ZrFeCo₂ (C2/m, No. 12), neutral Zr vacancy (20-fold site), 36-atom host supercell by PBEsol (remark: doubtful: it relaxed to a cell whose proportions differ from the given one's by over 8%) → N(E) within ~0.4 eV of E_F 1.220 states/eV per atom, degree of spin polarisation around E_F -18.20 %, net spin magnetic moment per cell 26.63 μ_B, largest local magnetic moment (spin contribution) 2.194 μ_B
Au₁₂Ag₃Zn (P4/mmm, No. 123), neutral Au vacancy (site 1 of 5), 32-atom host supercell by PBEsol → N(E) within ~0.4 eV of E_F 0.294 states/eV per atom
Zr₃In, (0001) slab, around 10 angstroms thick, outermost indium swapped out for tin by PBEsol → average distance from each atom to its closest neighbor 3.039 Å, thickness between the outermost atoms 8.087 Å, substituent–host nearest-neighbor distance in the film 3.129 Å
Ge₄C (P-1, No. 2), Bi dopant on a Ge site (site 1 of 4), 1 in every 24 substituted by r2SCAN → a 3.780 Å, length of lattice vector b 5.295 Å, unit cell dimension c 9.820 Å, doped-site bond distance d_avg, averaged over the 2 nearest neighbours 2.509 Å, change in average atomic volume 3.149 %